DFT results

Fe$_3$Co$_2$Ni$_7$ (space group Amm2), C$_\text{i}$ (q = 0), 24-atom cell, μ$_i$ = μ$_i$(pure element) by HSE06 (remark: doubtful: it includes the strain energy of another functional's geometry) => defect formation energy 2.05 eV
Dion–Jacobson Nb2BiCsO7, neutral oxygen self-interstitial, 44-atom host supercell, chemical potentials taken from the elemental phases by MACE-MPA-0 (machine-learned potential) => defect formation energy 0.62 eV
Cs$_2$AgPbCl$_6$ (space group I4/m), Ag$_\text{Pb}$ (q = 0), 40-atom cell, μ$_i$ = μ$_i$(pure element) by r²SCAN (remark: doubtful) => defect formation energy 2.55 eV
YbCuPbSe$_3$ (space group Cmcm), Vac$_\text{Pb}$ (q = 0), 36-atom cell, μ$_i$ = μ$_i$(pure element) by GGA-PBEsol => defect formation energy 1.89 eV